Simulation summary

crystal, space group, case, theory, result
IrHf2, "Pnma, no. 62", -, r2SCAN meta-GGA, atomic volume 19.9 A^3/atom
HgMg2Se3, "Cc, no. 9", point defect Sb_{Se}, "r²SCAN+rVV10, against HSE06's band edges", "acceptor ionisation energy (E_A − E_V) 1.28 eV; deepest defect transition level, from the nearer of the VBM and CBM 0.92 eV; defect-related photoluminescence (PL) peak energy 0.51 eV; classical carrier capture barrier ΔE_b 0.16 eV"
TaTe5(021) surface, "Cmcm, no. 63", -, r2SCAN meta-GGA, surface energy 0.08 J/m2
Mg7PbAg16Ge8O32, "I-4, no. 82", -, r2SCAN meta-GGA, atomic volume 14.0 A^3/atom
CuTi3N(011) surface, "Cmcm, no. 63", -, r2SCAN meta-GGA, surface energy 2.18 J/m2
Ra4In6O13, Iba2, -, HSE06 hybrid DFT, smallest HSE06 direct gap between the first and second conduction bands near the band edge (up to 5 eV) 1.73 eV
Ba6ZrS8, Fm-3m, start: r²SCAN, GW (G0W0 from r²SCAN), calculated band gap 3.83 eV
Cu2BeGeSe4, I-42m, -, HSE06 hybrid DFT, calculated direct gap E_g^dir 0.88 eV; ρ_calc 5.33 g/cm^3; ΔE vs. competing phases 24 meV/atom